Relaxed structures from a DFT study of interstitial B at the 90° Shockley partial in C (Fd-3m)

They can include metastable forms and reference structures, such as a clean host or a free molecule. Learned potentials proposed many of the starting structures, and made any amorphous part.

The host after the guest has left (C576, net moment 2 μB), relaxed in r2SCAN:
576
Lattice="12.3639 -12.4029 0.0097 13.8274 12.4029 -0.0127 0 0 10.0687" pbc="T T T"
C 12.921 -10.571 0.018
C 14.333 -10.035 0.018
C 9.892 -8.547 0.01
C 14.272 -8.491 0.012
C 11.35 -8.004 0.011
C 15.696 -7.956 0.008
C 6.91 -6.482 0.008
C 11.329 -6.449 0.009
C 15.682 -6.431 0.006
C 12.792 -5.927 0.008
C 12.814 -4.38 0.008
C 17.13 -4.411 0.001
C 5.403 -3.852 0.003
C 14.283 -3.868 0.006
C 18.573 -3.915 0.006
C 9.891 -3.848 0.005
C 18.519 -2.451 0.006
C 22.857 -2.455 0.017
C 9.956 -2.289 0.008
C 14.355 -2.326 0.006
C 2.369 -1.814 0.017
C 11.474 -1.789 0.007
C 15.83 -1.823 0.003
C 15.962 -0.279 0.002
C 24.103 -0.301 0.004
C 2.201 -0.245 0.035
C 11.625 -0.241 0.018
C 22.645 0.15 0.004
C 17.462 0.206 -0.003
C 0.713 0.262 0.02
C 4.982 0.322 0.047
C 13.11 0.263 0.006
C 17.644 1.747 0.008
C 22.332 1.706 0.003
C 13.246 1.809 0.007
C 4.833 1.9 0.007
C 8.994 1.939 0.017
C 19.195 2.196 0.025
C 14.733 2.317 0.005
C 23.786 2.304 0
C 10.425 2.386 0.006
C 19.244 3.792 0.013
C 10.48 3.915 0.003
C 14.809 3.861 0.004
C 20.735 4.316 0.002
C 11.929 4.4 0.002
C 16.293 4.366 0.004
C 11.954 5.929 0.002
C 16.316 5.921 0.002
C 13.402 6.44 0.001
C 17.787 6.439 0.001
C 9.065 6.482 0.005
C 9.055 8.022 0.013
C 13.39 7.979 0
C 17.77 8.007 -0.002
C 10.511 8.459 0.006
C 14.828 8.504 0
C 14.769 10.051 0.001
C 11.878 10.53 0.002
C 8.773 0.454 0.174
C 20.564 -0.785 0.834
C 7.272 0.465 0.842
C 6.944 1.954 1.138
C 7.66 -3.819 1.233
C 7.673 -2.233 1.203
C 9.261 -1.739 1.249
C 22.023 -0.463 1.225
C 18.103 -0.342 1.25
C 8.323 2.487 1.246
C 5.481 4.473 1.229
C 10.745 -10.597 1.271
C 12.171 -10.054 1.273
C 12.101 -8.509 1.27
C 16.423 -8.46 1.26
C 9.137 -8.044 1.267
C 13.538 -7.981 1.269
C 9.121 -6.463 1.263
C 13.519 -6.439 1.267
C 17.841 -6.421 1.251
C 6.175 -5.95 1.267
C 10.595 -5.933 1.267
C 14.965 -5.921 1.265
C 19.286 -5.925 1.258
C 6.17 -4.353 1.258
C 10.613 -4.37 1.266
C 14.986 -4.387 1.265
C 19.285 -4.412 1.263
C 12.098 -3.861 1.267
C 16.439 -3.888 1.263
C 20.682 -3.841 1.264
C 16.502 -2.355 1.266
C 3.138 -2.321 1.276
C 12.167 -2.313 1.269
C 22.209 -1.958 1.327
C 17.982 -1.883 1.263
C 4.595 -1.76 1.283
C 13.658 -1.805 1.265
C 13.785 -0.259 1.265
C 4.44 -0.195 1.344
C 9.513 -0.185 1.311
C 15.27 0.245 1.257
C 24.762 0.237 1.263
C 2.897 0.295 1.306
C 10.968 0.287 1.284
C 19.913 1.641 1.31
C 11.096 1.838 1.268
C 15.429 1.789 1.264
C 2.712 1.859 1.27
C 21.526 2.181 1.265
C 12.559 2.333 1.266
C 16.952 2.285 1.268
C 4.1 2.411 1.259
C 17.018 3.838 1.265
C 21.482 3.792 1.257
C 12.631 3.875 1.262
C 8.342 3.975 1.254
C 18.518 4.329 1.269
C 9.778 4.444 1.256
C 14.097 4.382 1.261
C 14.125 5.925 1.26
C 18.529 5.917 1.261
C 9.792 5.963 1.258
C 11.238 6.443 1.261
C 15.586 6.442 1.259
C 11.232 7.96 1.264
C 15.571 7.994 1.258
C 12.66 8.488 1.26
C 17.025 8.526 1.258
C 12.614 10.027 1.261
C 14.02 10.564 1.259
C 13.869 12.135 1.262
C 20.741 -2.234 1.448
C 19.577 0.078 1.529
C 7.369 -0.153 2.316
C 6.204 2.48 2.434
C 12.926 -10.569 2.534
C 14.335 -10.032 2.535
C 9.903 -8.535 2.526
C 14.274 -8.491 2.529
C 11.355 -7.999 2.527
C 15.698 -7.961 2.524
C 6.915 -6.475 2.523
C 11.333 -6.445 2.526
C 15.684 -6.435 2.523
C 8.387 -5.933 2.519
C 12.793 -5.926 2.526
C 17.121 -5.927 2.516
C 12.814 -4.38 2.525
C 17.136 -4.417 2.522
C 8.393 -4.345 2.51
C 14.28 -3.87 2.524
C 18.576 -3.946 2.525
C 5.435 -3.822 2.522
C 9.887 -3.839 2.525
C 18.608 -2.468 2.544
C 9.94 -2.278 2.53
C 14.349 -2.329 2.522
C 5.395 -2.219 2.515
C 2.363 -1.816 2.53
C 11.467 -1.784 2.533
C 15.815 -1.83 2.52
C 7.02 -1.698 2.451
C 15.939 -0.283 2.51
C 24.085 -0.296 2.513
C 2.198 -0.244 2.542
C 11.615 -0.239 2.548
C 17.405 0.181 2.487
C 22.574 0.188 2.487
C 0.723 0.264 2.529
C 13.107 0.264 2.535
C 17.651 1.732 2.534
C 22.351 1.748 2.508
C 13.246 1.81 2.525
C 4.807 1.949 2.526
C 8.962 1.888 2.515
C 14.734 2.316 2.521
C 23.801 2.316 2.512
C 10.41 2.363 2.522
C 19.259 3.799 2.537
C 10.472 3.903 2.516
C 14.81 3.862 2.519
C 6.2 3.979 2.47
C 20.75 4.332 2.519
C 11.926 4.392 2.519
C 16.296 4.368 2.519
C 7.629 4.471 2.503
C 11.953 5.923 2.518
C 16.319 5.926 2.517
C 7.636 5.976 2.51
C 13.401 6.438 2.517
C 17.795 6.447 2.516
C 9.072 6.474 2.509
C 9.069 8 2.518
C 13.391 7.977 2.517
C 17.781 8.024 2.513
C 10.516 8.465 2.528
C 14.828 8.503 2.516
C 14.768 10.049 2.517
C 11.894 10.538 2.529
C 22.885 -2.427 2.557
C 8.82 0.323 2.553
C 19.252 2.208 2.561
C 19.99 -1.925 2.723
C 5.031 0.451 2.699
C 19.625 -0.454 3
C 6.52 0.46 3.375
C 18.133 -0.44 3.641
C 21.987 -0.327 3.74
C 6.848 1.942 3.669
C 10.746 -10.593 3.79
C 12.172 -10.054 3.792
C 12.102 -8.508 3.789
C 16.42 -8.457 3.788
C 9.154 -8.016 3.786
C 13.539 -7.981 3.788
C 9.132 -6.45 3.781
C 13.519 -6.44 3.785
C 17.842 -6.428 3.772
C 6.176 -5.948 3.782
C 10.601 -5.926 3.784
C 14.965 -5.923 3.783
C 19.284 -5.937 3.782
C 6.17 -4.355 3.778
C 10.617 -4.367 3.783
C 14.985 -4.392 3.783
C 19.294 -4.436 3.789
C 20.733 -3.951 3.808
C 12.101 -3.859 3.784
C 16.433 -3.896 3.78
C 7.656 -3.819 3.769
C 16.487 -2.373 3.782
C 3.129 -2.329 3.782
C 12.171 -2.313 3.785
C 7.666 -2.23 3.751
C 17.919 -1.925 3.77
C 22.124 -1.905 3.787
C 4.564 -1.761 3.779
C 13.661 -1.804 3.782
C 9.222 -1.739 3.809
C 13.795 -0.259 3.785
C 4.291 -0.188 3.842
C 15.279 0.246 3.772
C 24.763 0.243 3.771
C 2.846 0.289 3.81
C 10.919 0.294 3.82
C 20.133 1.725 3.836
C 11.086 1.839 3.788
C 15.431 1.791 3.777
C 2.707 1.863 3.789
C 12.557 2.331 3.782
C 16.951 2.288 3.773
C 21.588 2.287 3.787
C 4.098 2.425 3.787
C 8.288 2.405 3.756
C 17.018 3.842 3.775
C 21.523 3.84 3.777
C 8.325 3.936 3.763
C 12.63 3.873 3.778
C 18.518 4.345 3.779
C 9.77 4.421 3.769
C 14.097 4.38 3.777
C 5.482 4.465 3.75
C 9.791 5.944 3.771
C 14.125 5.923 3.776
C 18.528 5.923 3.774
C 11.239 6.432 3.775
C 15.585 6.44 3.775
C 11.236 7.95 3.776
C 15.57 7.991 3.774
C 12.663 8.486 3.775
C 17.021 8.522 3.772
C 12.624 10.03 3.778
C 14.029 10.565 3.778
C 13.878 12.137 3.773
C 20.737 -2.457 3.866
C 9.366 -0.19 3.858
C 20.531 0.18 3.949
C 6.429 -0.173 4.83
C 9.904 -8.531 5.049
C 14.273 -8.49 5.048
C 11.356 -7.996 5.049
C 15.698 -7.954 5.044
C 6.916 -6.47 5.044
C 11.334 -6.443 5.045
C 15.686 -6.428 5.042
C 8.389 -5.934 5.038
C 12.794 -5.924 5.045
C 17.127 -5.919 5.034
C 8.398 -4.353 5.028
C 12.815 -4.378 5.044
C 17.146 -4.4 5.039
C 5.404 -3.851 5.037
C 14.283 -3.868 5.042
C 18.594 -3.916 5.046
C 9.893 -3.845 5.04
C 18.638 -2.391 5.05
C 22.857 -2.429 5.029
C 5.347 -2.292 5.029
C 9.957 -2.287 5.043
C 14.352 -2.324 5.041
C 11.475 -1.787 5.043
C 15.824 -1.825 5.034
C 6.798 -1.723 4.963
C 15.982 -0.281 5.006
C 24.103 -0.294 5.024
C 17.513 0.203 4.97
C 22.656 0.184 4.99
C 13.113 0.264 5.041
C 17.676 1.748 5.004
C 13.247 1.809 5.04
C 22.367 1.752 5.043
C 4.832 1.899 5.042
C 19.246 2.246 5.037
C 14.735 2.316 5.035
C 23.804 2.322 5.044
C 10.425 2.386 5.04
C 6.205 2.459 4.967
C 19.256 3.819 5.032
C 10.481 3.914 5.036
C 14.81 3.861 5.035
C 6.195 3.966 5
C 20.749 4.343 5.034
C 11.93 4.397 5.036
C 16.294 4.367 5.033
C 7.628 4.455 5.021
C 11.956 5.924 5.035
C 16.316 5.922 5.033
C 7.637 5.958 5.027
C 9.083 6.439 5.034
C 13.403 6.439 5.034
C 17.787 6.442 5.033
C 9.088 7.936 5.04
C 13.393 7.978 5.034
C 17.771 8.008 5.031
C 10.517 8.454 5.026
C 14.831 8.504 5.034
C 14.775 10.051 5.036
C 11.882 10.537 5.026
C 12.921 -10.569 5.056
C 14.333 -10.034 5.055
C 20.093 -1.942 5.107
C 2.372 -1.814 5.053
C 2.203 -0.245 5.074
C 11.626 -0.24 5.053
C 0.715 0.264 5.06
C 4.982 0.321 5.082
C 8.994 1.939 5.051
C 8.773 0.454 5.209
C 20.413 -0.454 5.308
C 7.272 0.464 5.877
C 21.912 -0.466 6.117
C 7.674 -2.233 6.239
C 6.944 1.952 6.173
C 10.737 -10.599 6.313
C 12.167 -10.056 6.314
C 12.099 -8.51 6.308
C 16.423 -8.462 6.296
C 9.136 -8.041 6.306
C 13.538 -7.981 6.306
C 9.121 -6.46 6.301
C 13.52 -6.438 6.303
C 17.841 -6.426 6.287
C 6.175 -5.947 6.302
C 10.595 -5.932 6.304
C 14.968 -5.917 6.3
C 19.283 -5.941 6.297
C 6.17 -4.352 6.293
C 10.613 -4.368 6.302
C 14.991 -4.382 6.299
C 19.295 -4.44 6.302
C 20.735 -3.976 6.312
C 12.099 -3.86 6.303
C 16.446 -3.878 6.296
C 7.66 -3.818 6.269
C 20.754 -2.503 6.302
C 3.138 -2.321 6.311
C 12.169 -2.311 6.304
C 16.51 -2.341 6.293
C 22.148 -1.959 6.271
C 17.964 -1.856 6.291
C 4.595 -1.76 6.319
C 13.662 -1.803 6.3
C 9.261 -1.739 6.285
C 13.798 -0.259 6.297
C 18.099 -0.304 6.255
C 9.513 -0.185 6.347
C 15.299 0.249 6.283
C 19.565 0.185 6.289
C 24.734 0.237 6.298
C 2.896 0.295 6.343
C 10.97 0.288 6.319
C 19.885 1.713 6.311
C 11.096 1.839 6.303
C 15.438 1.791 6.287
C 2.712 1.859 6.306
C 21.515 2.199 6.298
C 12.56 2.333 6.3
C 16.955 2.286 6.282
C 4.099 2.41 6.295
C 8.323 2.485 6.282
C 17.018 3.841 6.288
C 21.482 3.802 6.294
C 12.632 3.874 6.296
C 8.343 3.972 6.291
C 18.515 4.344 6.294
C 9.78 4.437 6.297
C 14.098 4.381 6.294
C 5.479 4.47 6.264
C 9.798 5.949 6.299
C 14.125 5.924 6.294
C 18.527 5.923 6.292
C 11.241 6.438 6.292
C 15.586 6.441 6.293
C 11.236 7.955 6.289
C 15.571 7.993 6.293
C 12.661 8.487 6.29
C 17.025 8.526 6.293
C 12.617 10.028 6.284
C 14.021 10.564 6.29
C 13.858 12.134 6.299
C 4.44 -0.196 6.38
C 7.37 -0.154 7.351
C 17.126 -5.919 7.55
C 8.391 -4.347 7.546
C 18.637 -2.408 7.546
C 22.883 -2.438 7.537
C 20.074 -1.926 7.49
C 7.02 -1.698 7.486
C 19.993 -0.456 7.466
C 15.964 -0.272 7.55
C 24.033 -0.315 7.538
C 22.435 0.148 7.521
C 17.445 0.219 7.543
C 6.204 2.48 7.47
C 6.2 3.978 7.506
C 7.629 4.47 7.542
C 17.781 8.024 7.549
C 10.517 8.457 7.546
C 11.884 10.532 7.535
C 12.922 -10.57 7.57
C 14.334 -10.032 7.571
C 9.885 -8.552 7.564
C 14.273 -8.49 7.564
C 11.347 -8.008 7.564
C 15.699 -7.959 7.559
C 6.91 -6.479 7.561
C 11.328 -6.451 7.562
C 15.687 -6.43 7.557
C 8.382 -5.938 7.555
C 12.792 -5.927 7.561
C 12.815 -4.379 7.559
C 17.145 -4.4 7.552
C 14.284 -3.866 7.557
C 18.586 -3.916 7.555
C 5.434 -3.823 7.557
C 9.886 -3.841 7.561
C 9.94 -2.278 7.566
C 14.356 -2.323 7.557
C 5.395 -2.22 7.55
C 2.36 -1.817 7.565
C 11.468 -1.784 7.567
C 15.829 -1.817 7.551
C 2.193 -0.245 7.576
C 11.619 -0.239 7.582
C 0.713 0.262 7.563
C 8.82 0.323 7.588
C 13.116 0.265 7.567
C 22.287 1.705 7.55
C 13.25 1.81 7.558
C 17.636 1.761 7.555
C 4.808 1.949 7.561
C 8.963 1.887 7.551
C 19.186 2.246 7.571
C 14.739 2.316 7.553
C 23.772 2.292 7.554
C 10.411 2.363 7.559
C 19.237 3.813 7.563
C 10.473 3.903 7.556
C 14.811 3.861 7.552
C 20.735 4.323 7.555
C 11.926 4.393 7.555
C 16.296 4.367 7.551
C 11.953 5.924 7.553
C 16.319 5.925 7.551
C 7.636 5.973 7.552
C 13.401 6.438 7.552
C 17.794 6.446 7.551
C 9.075 6.463 7.567
C 9.075 7.979 7.572
C 13.389 7.977 7.551
C 14.826 8.502 7.551
C 14.765 10.048 7.55
C 5.032 0.451 7.733
C 6.521 0.46 8.41
C 19.615 0.074 8.739
C 6.848 1.942 8.704
C 10.728 -10.606 8.821
C 12.163 -10.06 8.825
C 12.096 -8.513 8.822
C 16.421 -8.455 8.822
C 9.13 -8.05 8.821
C 13.536 -7.983 8.821
C 9.118 -6.466 8.815
C 13.518 -6.44 8.819
C 17.843 -6.421 8.805
C 6.173 -5.952 8.818
C 10.594 -5.936 8.818
C 14.966 -5.92 8.816
C 19.285 -5.921 8.815
C 6.169 -4.357 8.813
C 10.613 -4.372 8.817
C 14.989 -4.384 8.814
C 19.286 -4.408 8.823
C 12.1 -3.862 8.818
C 16.442 -3.882 8.811
C 7.655 -3.821 8.804
C 3.127 -2.33 8.817
C 12.172 -2.314 8.819
C 16.507 -2.347 8.807
C 20.755 -2.291 8.753
C 7.666 -2.231 8.786
C 22.205 -1.969 8.786
C 17.986 -1.867 8.816
C 4.563 -1.761 8.814
C 13.665 -1.804 8.816
C 9.222 -1.74 8.844
C 13.799 -0.258 8.819
C 18.116 -0.333 8.815
C 15.285 0.249 8.813
C 24.732 0.232 8.802
C 2.845 0.289 8.843
C 19.905 1.652 8.829
C 11.087 1.839 8.822
C 15.43 1.793 8.815
C 2.707 1.863 8.822
C 21.504 2.173 8.817
C 12.559 2.331 8.816
C 16.939 2.293 8.816
C 4.099 2.426 8.821
C 8.288 2.406 8.792
C 17.012 3.843 8.814
C 21.475 3.787 8.814
C 8.325 3.938 8.8
C 12.631 3.874 8.813
C 18.509 4.34 8.819
C 9.769 4.426 8.813
C 14.098 4.38 8.812
C 5.483 4.469 8.784
C 14.125 5.924 8.811
C 18.525 5.92 8.813
C 9.787 5.953 8.818
C 11.236 6.437 8.812
C 15.585 6.439 8.81
C 11.23 7.956 8.811
C 15.569 7.99 8.808
C 12.658 8.487 8.81
C 17.02 8.521 8.807
C 12.611 10.027 8.807
C 14.018 10.563 8.809
C 13.863 12.132 8.802
C 20.693 -3.862 8.858
C 21.986 -0.487 8.887
C 4.29 -0.188 8.876
C 9.367 -0.19 8.892
C 10.92 0.293 8.853
C 20.556 -0.807 9.454
C 6.429 -0.172 9.864
C 6.798 -1.723 9.997
C 6.206 2.462 10.001
C 6.196 3.971 10.033
C 8.384 -5.943 10.071
C 17.121 -5.922 10.066
C 8.395 -4.357 10.061
C 5.346 -2.292 10.062
C 7.628 4.464 10.054
C 7.634 5.975 10.061
